Simulation summary

Q: What does r2SCAN give for C15b GdMgNi4?
A: The interband ε2 (0.5 eV) is 72, the interband ε2 (0.75 eV) is 60, the interband ε2 (1 eV) is 52, the interband ε2 (1.25 eV) is 39, the interband ε2 (1.5 eV) is 29 and the interband ε2 (2 eV) is 16.

Task: estimate the r2SCAN result for Ru4SiV3 [R-3m].
Answer: interband ε2 (3 eV) 32 and interband ε2 (5 eV) 13

Q: What does r2SCAN give for Ti2Ni2Cu2GaAl [P-4m2]?
A: The interband ε2 (3 eV) is 13 and the interband ε2 (5 eV) is 9.9.

Q: What does r²SCAN+rVV10 give for InSe4Y8 [I4/m]?
A: The interband ε2 (0.5 eV) is 41, the interband ε2 (0.75 eV) is 39, the interband ε2 (1 eV) is 28, the interband ε2 (1.25 eV) is 21, the interband ε2 (1.5 eV) is 16 and the interband ε2 (2 eV) is 12.

Task: estimate the r2SCAN result for Sc3NiPd2Ga3 [P-62m].
Answer: interband ε2 (0.5 eV) 30, interband ε2 (0.75 eV) 28, interband ε2 (1 eV) 32, interband ε2 (1.25 eV) 38, interband ε2 (1.5 eV) 22 and interband ε2 (2 eV) 24

Q: What does r2SCAN give for As2LaNi4 [R-3m]?
A: The interband ε2 (0.5 eV) is 55, the interband ε2 (0.75 eV) is 45, the interband ε2 (1 eV) is 27, the interband ε2 (1.25 eV) is 23, the interband ε2 (1.5 eV) is 17 and the interband ε2 (2 eV) is 14.

Task: estimate the r2SCAN result for Ge3Hf3Ta2 [P63/mcm].
Answer: interband ε2 (3 eV) 14 and interband ε2 (5 eV) 11

Task: estimate the r2SCAN result for PdRh3Ti8 [P4/mmm].
Answer: interband ε2 (3 eV) 14 and interband ε2 (5 eV) 10

Task: estimate the r2SCAN result for Hf2Ir3Sc [P4/mmm].
Answer: interband ε2 (3 eV) 14 and interband ε2 (5 eV) 16

Q: What does r2SCAN give for CaPd4Sn12 [Im-3]?
A: The interband ε2 (3 eV) is 13 and the interband ε2 (5 eV) is 4.3.

Task: estimate the r2SCAN result for CoHf4Zn3 [P4/mmm].
Answer: interband ε2 (3 eV) 16 and interband ε2 (5 eV) 8.6

Q: What does r2SCAN give for Ba2Pd6CuP [R-3m]?
A: The interband ε2 (3 eV) is 10 and the interband ε2 (5 eV) is 5.3.

Task: estimate the r2SCAN result for Sc6SbP2S3 [C2/m].
Answer: interband ε2 (3 eV) 8.8 and interband ε2 (5 eV) 7.4

Task: estimate the r2SCAN result for NiPd4Pt2 [Cmmm].
Answer: interband ε2 (0.5 eV) 149, interband ε2 (0.75 eV) 89, interband ε2 (1 eV) 57, interband ε2 (1.25 eV) 38, interband ε2 (1.5 eV) 30 and interband ε2 (2 eV) 19

Task: estimate the r2SCAN result for AuGe4La2Pt [Amm2].
Answer: interband ε2 (3 eV) 14 and interband ε2 (5 eV) 8.2

Task: estimate the r²SCAN+U result for Cu2IrK2O6 [R-3m].
Answer: interband ε2 (0.5 eV) 30, interband ε2 (0.75 eV) 45, interband ε2 (1 eV) 14, interband ε2 (1.25 eV) 5.7, interband ε2 (1.5 eV) 3.8 and interband ε2 (2 eV) 3.8